Calculations on the band of the antisymmetric deformation of CH3 bonded to Si (4 modes per cell) at the reacting site after the step O-H* + SiMe3(NEt2) → O-SiMe2(NEt2)* + CH4 on α-cristobalite SiO2(101) with a single-silanol density of 4.9 nm⁻² (1.6 nm² cell) with GGA-PBEsol (remark: not checked against measurements; the product may have lower forms) yield an IR intensity per cell with the field normal to the surface of 9.2 km/mol.
With GGA-PBEsol, we obtain for the band of the rock of GeH3 bonded to Si (mixed with the motion of the slab's own bonds; 2 modes per cell) at the reacting site after the step Ge2H6(g) → GeH3* + GeH3* (at the two atoms of one dimer (bare Si and bare Sn)) on (001) face of silicon (2×1 structure, rest of the surface covered with H) (2.4 nm² cell) (remark: not checked against measurements; the product may have lower forms; rough, from few k-points) an IR intensity per cell summed over both in-plane directions of 6.6 km/mol.